- antiparallel bilayer of boron phosphide sliding from Ab Ba to Ab Cb stacking, sites lettered from the bottom, anions in capitals: DFT-LDA (remark: not checked against measurements) lattice parameter fixed to that of the isolated monolayer 3.181 Å
- amorphous In-Ga-O with In:Ga = 1:2, In atom (neighbours O at 2.16, 2.17, 2.22, 2.22, 2.26 and 2.28 Å; nearest metal Ga at 3.10 Å; 5.88 Å from the defect) at an O vacancy holding one H (charge 0; as H on metal; the missing O was bonded to 4 In; nearest metals In at 2.0 Å, In at 2.3 Å, In at 2.4 Å, Ga at 3.4 Å and Ga at 3.6 Å): r2SCAN meta-GGA (remark: a learned potential made the glass; it may ionize in a larger cell; this form is never the stable one in HSE06) l = 0 component of the spin population in the atom's PAW augmentation sphere 0.008 electrons, on-site p spin magnetisation within the PAW radius 0.001 electrons, d-orbital spin population in the atom's PAW sphere 0.000 electrons
- cubic Cu in Fm-3m, arsenic atoms randomly occupying copper lattice sites, 12.0 per 100 lattice sites, atoms at rest, averaged over directions: LDA + Kubo-Greenwood on PBEsol geometries residual electrical resistivity 56.3 uOhm cm, residual resistivity per unit defect concentration 4.7 μΩ cm per % of sites
- transgranular (lattice) diffusion of N in fcc Ir: r2SCAN meta-GGA (remark: this method missed its lab check) energy difference between substitutional N and the most stable state of N there 0.93 eV, relative energy of interstitial N, referenced to the most stable N state there 0.00 eV
- reaction Si3H8* → SiH3SiH2SiH2* + H* on Ni/Si-terminated NiSi(111) precovered with 1.9 (EtCp) per nm², 1.54 nm² cell: harmonic transition-state theory on rev-vdW-DF2 (remark: this method missed its lab check on clean surfaces' barriers; a lower path, on which other bonds change too, may exist) log₁₀ of the forward rate constant kf (s⁻¹) at 200 °C 5.8, log₁₀ of the forward rate constant kf (s⁻¹) at 300 °C 6.9, log₁₀ of the forward rate constant kf (s⁻¹) at 400 °C 7.7, log10 kb (s⁻¹ per site, unit coverages) at 300 °C -2.7, common logarithm of the reaction probability per surface collision from the gas phase at 300 °C, layer blocking not included -5.0
- isolated Ir adatom at the A step of stepped Pd(111) (square microfacet): DFT (PBEsol) (remark: the adatom is metastable, as it's lower once it enters or rearranges the surface; functionals disagree on its spin) E(step foot) − E(terrace) -1.475 eV
- Pca2₁ ZrO2 with Ba on 6.25% and Ta on 12.5% of the cation sites, stress-free, one quasi-random Zr26Ta4Ba2O64 cell, uniform polarization reversal with oxygen crossing the cation planes, through Pbcm: r2SCAN+rVV10 (remark: this method missed its lab check; real films switch at far lower fields) Ec,int from the path's maximum slope, forward direction 12.2 MV/cm, Ec (intrinsic, max. path slope, backward) 14.4 MV/cm
- clean (10-10) surface of GaN, O atom (in OH; bonded to H, and to Ga of the surface) of reacted H2O (split into OH (on Ga) and H (on N)), coverage 1.01 per nm²: r2SCAN ΔSCF on r2SCAN+rVV10 geometries (remark: not checked against measurements; other products may be lower) XPS chemical shift of O 1s vs. O bonded to 2 H in H2O(g) -4.37 eV, initial-state contribution to the O 1s core-level shift relative to O bonded to 2 H in gas-phase H2O -1.12 eV, electronic relaxation part of the oxygen 1s XPS shift, referenced to O attached to 2 H in H2O vapour -3.25 eV
- tetragonal GaAlSb2 in P-4m2, Ag interstitial (Ag_i), an ordered alloy, with the pure elements as reservoirs: HSE06 hybrid DFT (remark: a lower state may be missing; not checked against measurements) E_form (EF at midgap) 1.26 eV, thermodynamically stable charge state at EF = E_VBM + Eg/2 1 e, formation energy at the VBM for charge state +1 0.71 eV
- aqueous cleavage of the Hf-O bond of Hf(OH)3-OSi(OH)3 (a cluster model of a silicate of Hf) by acid hydrolysis with H3O⁺, 3 further explicit waters, etchant at 1 mol/L, hydrolysis: r2SCAN-D4/SMD//B3LYP-D4 (remark: this method missed its lab check; includes the metal's uptake of water; the metal may hold too few waters; forms with a further bridge, which can be much lower, were left out) Gibbs energy of the activated complex for hafnium–oxygen bond rupture minus that of the isolated reactants at 25 °C -8.4 kJ/mol
- polar orthorhombic (Pca21) Hf0.25Zr0.75O2 with Ga on 12.5% of the cation sites and compensating vacancies on 3.12% of the O sites, stress-free, one quasi-random Zr21Hf7Ga4O62 cell, lowest unconstrained path found for polarization reversal in 32 formula units: r2SCAN meta-GGA (remark: not checked against measurements; the polar phase is strongly distorted) energy barrier to polarisation reversal, ΔEb 75.1 meV per formula unit
- β-Ga2O3 in C2/m, Pd at the Ga position (Pd_Ga), charge 0, spin 1/2, on the Ga site with 6 O at a mean 2.00 Å, about C1 symmetry, nucleus: O with 3 Ga at 1.88 to 2.13 Å and 1 Pd at 2.00 Å, 2.0 Å from the atom with the most spin: DD-PBE0 on HSE06 geometries (remark: the sign means little, as η is near 1) e²qQ/h for ¹⁷O -3.15 MHz